Computed values

When a Ru atom (bonded to 6 C, and to 2 Al and 2 Ru of the surface) of intact adsorbed (2,4-dimethylpentadienyl)(ethylcyclopentadienyl)ruthenium on bare, unpassivated (110) RuAl (coverage 1.00 × 10¹⁴ cm⁻²) is calculated with RPBE ΔSCF on r2SCAN+rVV10 geometries (remark: not checked against measurements; partly dissociated, with a bond stretched by over 18%; less sure for a transition metal in a compound), the core-level Ru 3d5/2 binding-energy shift (relative to Ru bonded to 10 C in gaseous Ru(EtCp)(dmpd), after adding the adsorbate-free surface's work function) is -1.35 eV. We ran HSE06 on r2SCAN geometries on an O vacancy (charge +1; the missing O was bonded to 2 In and 2 Zn; nearest metals In at 2.1 Å, Zn at 2.4 Å, In at 2.4 Å, Zn at 2.8 Å and Zn at 3.8 Å) in amorphous InGaZnO4 (remark: not checked against measurements; a learned potential made the glass; it may ionize in a larger cell; this form is never the stable one in HSE06) and found that its standard deviation of the whole ESR pattern from In, Ga and H hyperfine splittings is 507.7 mT, its standard deviation of the whole ESR pattern from In, Ga and H hyperfine splittings (without the nucleus that adds most) is 59.4 mT and its participation ratio of the spin (as a share of a cell of about 170 atoms) is 0.042.